Simulation summary

the gas-phase oxidative addition PtCl2(CO)2 + CH4 → PtH(CH3)Cl2(CO)2 by ωB97M-V//ωB97X-D3(BJ) (remark: this method missed its lab check on activation energies) -> activation enthalpy ΔH‡ at 298 K for the singlet pathway from isolated reactants 213.9 kJ/mol
gas-phase reaction BCl2(NEtMe) → BCl(NEtMe) + Cl by a collision-limit estimate on CCSD(T)//PBE0-D3(BJ) (remark: not checked against measurements) -> maximum possible log10 k∞ at 200 °C, k∞ in s⁻¹ -37.4, maximum possible log10 k∞ at 300 °C, k∞ in s⁻¹ -27.8, maximum possible log10 k∞ at 400 °C, k∞ in s⁻¹ -21.1